First-principles data

compound	system	method	remark	result
clean (0001) facet of Ru	reaction Ru(tmm)(CO)3 → C7H5O3Ru* + H* (by C-H scission; Ru(tmm)(CO)3 = tricarbonyl(trimethylenemethane)ruthenium) at a full inhibitor layer of 1-octanethiol (bound by OctSH → C8H17S* + ½ H2; 5.7 per nm²), supercell area 1.57 nm², p$_{gas}$ = 10 Pa	transition-state theory on r²SCAN+rVV10	not checked against measurements; from a constrained structure, not a true saddle; the inhibitors move aside, over an unknown barrier; with estimated vibrations	log10 of the prefactor of the reaction from the adsorbed state in s⁻¹ (250 °C) 12.5; log10 of the rate constant of the reaction from the adsorbed state in s⁻¹ (250 °C) -34.9
clean (111) face of CoSi$_2$ exposing a Si-Co-Si triple layer	reaction HfCl4 → HfCl3* + Cl* at a full inhibitor layer of aniline (bound by aniline → C6H6N* + H*; 3.6 per nm²), lateral cell area: 1.10 nm²	r²SCAN+rVV10	-	reacting Hf-Cl distance at the transition state 2.89 Å; reacting Hf-Si distance at the transition state 2.80 Å; reacting Cl-Si distance at the transition state 2.57 Å
amorphous HfO2 with 6.7 OH per nm²	reaction O-H* + HfCl4 → O-HfCl3* + HCl at a full inhibitor layer of CF3C2H4SH (bound by CF3C2H4SH + OH* → C3H4SF3* + H2O; 3.3 per nm²), less one molecule per cell,, 1.19 nm² cell, gas at 10 Pa	transition-state theory on HSE06-D3(BJ)//r²SCAN+rVV10	not checked against measurements; one patch of a glass that a learned potential made; with estimated vibrations	Arrhenius activation energy of the reaction from the adsorbed state (250 °C) 0.89 eV; log10 of the rate constant of the reaction from the adsorbed state in s⁻¹ (250 °C) 4.5; log10 of the reverse rate constant in s⁻¹ (250 °C) 11.2; Arrhenius activation energy of desorption of the gaseous product (250 °C) 0.16 eV; log10 of the rate constant of desorption of the gaseous product in s⁻¹ (250 °C) 12.7; log10 of the reaction probability per collision (250 °C) 0.0
Si(100)-(2×1), with one H on each dimer atom, carrying the product of RuO4 → RuO3* + O* (with further changes of bonds, opening one of the surface's Si-Si bonds, with one of its O inserted into a bond of the surface)	H2 adsorbed, 1.18 nm² cell, gas at 10 Pa	transition-state theory on rev-vdW-DF2//r²SCAN+rVV10	not checked against measurements; the precursor's own reaction is doubtful; the reference surface relaxed to a lower form	log10 of the equilibrium fractional coverage by the intact molecule, ignoring reactions (250 °C) -7.6
bare Mo(110)	reaction MoCl5 → MoCl4* + Cl* at a full inhibitor layer of iodoethane (bound by EtI → C2H5* + I*; 2.6 per nm²), less one molecule per cell,, 1.54 nm² cell, gas at 10 Pa	transition-state theory on r²SCAN+rVV10	not checked against measurements; an upper limit; the inhibitors move aside, over an unknown barrier; with estimated vibrations	log10 of the reaction probability per collision (400 °C) 0.0
SiOCH model surface of methylated a-SiO$_2$ (2.8 Si-CH$_3$/nm², 1.4 OH/nm²)	HCl adsorbed on a full inhibitor layer of acetic acid (bound by AcOH + OH* → C2H3O2* + H2O; 0.7 per nm²), lateral cell area: 1.45 nm²	transition-state theory on ωB97M-V//r²SCAN+rVV10	r2SCAN+rVV10 missed its lab check on layers' densities and losses; one patch of a glass that a learned potential made; the slab may have a lower form	Arrhenius activation energy of molecular desorption (250 °C) 0.28 eV; log10 of the rate constant of molecular desorption in s⁻¹ (150 °C) 11.3; log10 of the rate constant of molecular desorption in s⁻¹ (250 °C) 12.0; log10 of the rate constant of molecular desorption in s⁻¹ (350 °C) 12.4; log10 of the rate constant of molecular desorption in s⁻¹ (450 °C) 12.7
clean (111) facet of Cu	reaction HfCl4 → HfCl3* + Cl* at a full inhibitor layer of 1,3-diisopropylimidazol-2-ylidene (bound by IiPr → IiPr*; 1.3 per nm²), supercell area 1.48 nm², p$_{gas}$ = 10 Pa	transition-state theory on optB88-vdW//r²SCAN+rVV10	not checked against measurements; from a constrained structure, not a true saddle; the product can fall back, so it assumes a further step that takes 1 s; the top may be a constrained point on the way into the layer; with estimated vibrations	log10 of the net rate per site in s⁻¹, ignoring competing reactions (150 °C) -3.6; log10 of the net rate per site in s⁻¹, ignoring competing reactions (250 °C) -5.3; log10 of the net rate per site in s⁻¹, ignoring competing reactions (350 °C) -6.3
amorphous RuO$_2$ film on Ru(0001) bearing 3.8 OH/nm² (model of the native oxide on Ru)	reaction O-H* + MoO2Br2 → O-MoOBr2(OH)*, lateral cell area: 1.57 nm²	r²SCAN+rVV10	this method missed its lab check on barriers; a structure isn't fully relaxed; one patch of a glass that a learned potential made; other bonds change too	transition-state energy (relative to the separated reactants) -1.08 eV
clean (110) facet of W	bis(ethylbenzene)molybdenum adsorbed on a full inhibitor layer of butanethiol (bound by BuSH → C4H9S* + ½ H2; 6.1 per nm²), lateral cell area: 1.48 nm²	r²SCAN+rVV10	not checked against measurements; a structure isn't fully relaxed	molecular adsorption energy (negative if bound) -0.57 eV
amorphous TiO2 with 4.1 OH per nm², carrying the product of O-H* + Mo(NMe2)4 → O-Mo(NMe2)3* + HNMe2	reaction Mo(NMe2)3* + H2 → MoH(NMe2)2* + HNMe2, 1.46 nm² cell, gas at 10 Pa	transition-state theory on HSE06-D3(BJ)//r²SCAN+rVV10	not checked against measurements; its electronic state is in doubt; one patch of a glass that a learned potential made; the precursor's own reaction is doubtful	Arrhenius activation energy of desorption of the gaseous product (250 °C) 1.42 eV; log10 of the rate constant of desorption of the gaseous product in s⁻¹ (250 °C) 3.7
bare Co(0001)	tris(acetylacetonato)ruthenium adsorbed, 1.47 nm² cell	r²SCAN+rVV10	crowded by its periodic images; the adsorbed molecule has a nearly broken bond	change in the cell's dipole moment on adsorption (positive if its positive end points outward) 1.36 e Å; change in work function on adsorption -1.67 eV; zero-point correction to the adsorption energy -0.12 eV; harmonic entropy of adsorption (250 °C, 1 bar) -271 J/(mol K)
Ge(100)-(2×1) with two H per dimer, one on each dimer atom	reaction Si2H6 → SiH2(SiH3)* + H*, supercell area 1.28 nm², p$_{gas}$ = 10 Pa	transition-state theory on HSE06-D3(BJ)//r²SCAN+rVV10	r2SCAN+rVV10 missed its lab check on sticking probabilities; with estimated vibrations	log10 of the net rate per site in s⁻¹, ignoring competing reactions (150 °C) -15.9; log10 of the net rate per site in s⁻¹, ignoring competing reactions (250 °C) -12.5; log10 of the net rate per site in s⁻¹, ignoring competing reactions (350 °C) -10.2; log10 of the net rate per site in s⁻¹, ignoring competing reactions (450 °C) -8.7
bare TiSi$_2$(001) in the C54 phase	bis(ethylbenzene)molybdenum adsorbed, supercell area 1.57 nm², p$_{gas}$ = 10 Pa	transition-state theory on rev-vdW-DF2//r²SCAN+rVV10	not checked against measurements; a structure isn't fully relaxed; the adsorbed molecule has a nearly broken bond; the slab has a lower form	log10 of the equilibrium fractional coverage by the intact molecule, ignoring reactions (250 °C) 0.0
amorphous Si3N4 with 4.3 NH2 and 4.3 NH per nm²	reaction NH2* + ethanedithiol → C2H5S2* + NH3 (ethanedithiol = 1,2-ethanedithiol), 1.16 nm² cell, gas at 10 Pa	transition-state theory on HSE06-D3(BJ)//r²SCAN+rVV10	not checked against measurements; its edge-sharing tetrahedra may be unusually reactive; one patch of a glass that a learned potential made; the slab has a lower form	Arrhenius activation energy of desorption of the gaseous product (250 °C) 0.42 eV; log10 of the rate constant of desorption of the gaseous product in s⁻¹ (250 °C) 10.7
bare TiN(100) slab	reaction HfCl4 → HfCl3* + Cl* at a full inhibitor layer of aniline (bound by aniline → C6H6N* + ½ H2; 4.5 per nm²), less one molecule per cell,, supercell area 1.78 nm², p$_{gas}$ = 10 Pa	transition-state theory on r²SCAN+rVV10	not checked against measurements; from a constrained structure, not a true saddle; the top may be a constrained point on the way into the layer; with estimated vibrations	log10 of the net rate per site in s⁻¹, ignoring competing reactions (150 °C) 1.2; log10 of the net rate per site in s⁻¹, ignoring competing reactions (250 °C) 0.8; log10 of the net rate per site in s⁻¹, ignoring competing reactions (350 °C) 0.6
non-crystalline Al$_2$O$_3$ with 7.2 surface OH groups per square nanometer	reaction GaCl3 → GaCl2* + Cl* at a full inhibitor layer of aniline (bound by aniline + OH* → C6H6N* + H2O; 4.5 per nm²), lateral cell area: 1.11 nm²	r²SCAN+rVV10	not checked against measurements; one patch of a glass that a learned potential made; the slab has a lower form	transition-state energy (relative to the separated reactants) 0.43 eV; activation barrier (from the adsorbed state) 1.08 eV; shift of the transition-state energy by the inhibitor (inhibited less uninhibited surface, each at its best site) 2.25 eV
native cobalt oxide, modelled as wurtzite CoO(0001) with 5.7 bridging OH/nm²	reaction O-[C6H11]* + HfCl4 → O-HfCl3* + [C6H11]Cl* at a full inhibitor layer of 3-hexyne (bound by hexyne + H* → C6H11*; 2.8 per nm²), less one molecule per cell,, lateral cell area: 1.40 nm²	rev-vdW-DF2//r²SCAN+rVV10	not checked against measurements; other bonds change too; this method nearly closes the oxide's gap	reaction energy (from the separated reactants to the adsorbed products) -1.15 eV
amorphous WO$_3$, OH coverage 4.1 nm⁻² (native WOx model)	MoCl5 adsorbed on a full inhibitor layer of ethanol (bound by EtOH + OH* → C2H5O* + H2O; 3.4 per nm²), less one molecule per cell,, lateral cell area: 1.46 nm²	optB88-vdW//r²SCAN+rVV10	not checked against measurements; one patch of a glass that a learned potential made	molecular adsorption energy (negative if bound) -1.11 eV
amorphous MoO$_3$ slab with a surface OH density of 4.1 per nm², modeling the native oxide on molybdenum	reaction Ru(EtCp)2 → C14H17Ru* + H* (by C-H scission, and then H2O leaves to the gas; Ru(EtCp)2 = bis(ethylcyclopentadienyl)ruthenium) at a full inhibitor layer of (dimethylamino)trimethylsilane (bound by SiMe3(NMe2) + H* → SiC3H9* + C2H7N; 2.7 per nm²), supercell area 1.46 nm², p$_{gas}$ = 10 Pa	transition-state theory on r²SCAN+rVV10	not checked against measurements; one patch of a glass that a learned potential made; with estimated vibrations	Arrhenius activation energy of desorption of the gaseous product (250 °C) 0.92 eV; log10 of the prefactor of desorption of the gaseous product in s⁻¹ (250 °C) 12.7; log10 of the rate constant of desorption of the gaseous product in s⁻¹ (250 °C) 3.8
amorphous MoO3 with 4.1 OH per nm² (a model of molybdenum's native oxide) versus amorphous SiO2 with 4.1 OH per nm²	initial uptake of bis(cyclopentadienyl)dihydridomolybdenum with no inhibitor, precursor at 10 Pa	transition-state theory on optB88-vdW//r²SCAN+rVV10 (no better than guessing on published processes)	r2SCAN+rVV10 missed its lab check on sticking probabilities; first steps on ideal surfaces, not a film's selectivity; one patch of a glass that a learned potential made; the limits are for a further step that takes 1 s or no time; the slab has a lower form; this approach missed its lab check on selectivity; uptake on SiO2 may be too high; uptake on oxidised Mo is rough	lower limit of log10 of the uptake rate on oxidised Mo over that on SiO2 (250 °C) -8.9; lower limit of log10 of the uptake rate on oxidised Mo over that on SiO2 (350 °C) -8.0
hydroxylated monoclinic ZrO2(-111), with 4.5 bridging OH per nm², carrying the product of O-H* + Mo(NtBu)2(NMe2)2 → O-Mo(NtBu)2(NMe2)* + HNMe2	reaction Mo(NtBu)2(NMe2)* + H2 → MoH(NtBu)(NHtBu)(NMe2)*, supercell area 1.33 nm², p$_{gas}$ = 10 Pa	transition-state theory on optB88-vdW//r²SCAN+rVV10	not checked against measurements; the product can fall back, so it assumes a further step that takes 1 s; with estimated vibrations	log10 of the net rate per site in s⁻¹, ignoring competing reactions (150 °C) -18.1; log10 of the net rate per site in s⁻¹, ignoring competing reactions (250 °C) -15.7; log10 of the net rate per site in s⁻¹, ignoring competing reactions (350 °C) -15.1; log10 of the net rate per site in s⁻¹, ignoring competing reactions (450 °C) -14.6
clean (110) facet of Ta	MoCl5 adsorbed on a full inhibitor layer of aniline (bound by aniline → C6H6N* + ½ H2; 2.4 per nm²), less one molecule per cell,, supercell area 1.23 nm², p$_{gas}$ = 10 Pa	transition-state theory on optB88-vdW//r²SCAN+rVV10	not checked against measurements; with estimated vibrations	log10 of the equilibrium fractional coverage by the intact molecule, ignoring reactions (400 °C) 0.0
fully OH-covered 4H-SiC(0001) with one OH on each top Si site	tetrakis(tert-butoxo)hafnium adsorbed, lateral cell area: 1.80 nm²	transition-state theory on rev-vdW-DF2//r²SCAN+rVV10	not checked against measurements; on the hexagonally stacked one of this polytype's two terraces	log10 of the rate constant of molecular desorption in s⁻¹ (150 °C) 12.1
bare cubic TaN(100), distorted	reaction MoCl5 → MoCl4* + Cl* at a full inhibitor layer of pyridine (bound by pyridine → C5H4N* + ½ H2; 5.2 per nm²), less one molecule per cell,, 1.54 nm² cell, gas at 10 Pa	transition-state theory on rev-vdW-DF2//r²SCAN+rVV10	not checked against measurements; each molecule is taken to wait as the bound ion; from a constrained structure, not a true saddle; its electronic state is in doubt; the adsorbed precursor is ionized, so this holds only at about one per cell; the ideal slab's distortion is peculiar to this cell; the top may be a constrained point on the way into the layer; with estimated vibrations	log10 of the forward rate per site in s⁻¹, ignoring the reverse reaction (400 °C) 4.1